Calculated properties

Compound; Symmetry; Theory; Result; observed
Tl3OI; Pnma; r²SCAN+rVV10; "crystal density 8.01 g/cm³; energy above the convex hull of competing phases 206 meV/atom; cohesive energy 2.77 eV per atom"; -
Tl2Ag2SiS4; C2/c, No. 15; r²SCAN+rVV10; "crystal density 6.15 g/cm³; energy above the convex hull of competing phases -4 meV/atom; cohesive energy 3.64 eV per atom"; -
PaOsB4; Cmmm, No. 65; DFT (r2SCAN); "crystal density 12.34 g/cm³; cohesive energy 7.15 eV per atom; DOS(EF) 0.35 per eV per atom"; -
NaBaAlH6; F-43m, No. 216; DFT (r2SCAN); "crystal density 2.61 g/cm³; energy above the convex hull of competing phases 38 meV/atom; cohesive energy 2.68 eV per atom"; -
Rh2Ge; I4/mmm, No. 139; DFT (r2SCAN); "crystal density 11.11 g/cm³; cohesive energy 5.23 eV per atom; DOS(EF) 0.655 per eV per atom"; Rh2Ge (Pnma): density 11 g/cm³
Th3U2Sb4; P63/mcm; r²SCAN+rVV10; "crystal density 10.86 g/cm³; energy above the convex hull of competing phases 67 meV/atom; cohesive energy 5.50 eV per atom"; -
Li2EuSiO4; I-42m, No. 121; r²SCAN+rVV10; "crystal density 4.90 g/cm³; cohesive energy 5.64 eV per atom"; -
rock-salt NdSe; Fm-3m; DFT-PBE; "crystal density 6.93 g/cm³; energy above the convex hull of competing phases -213 meV/atom; DOS(EF) 0.52 per eV per atom"; -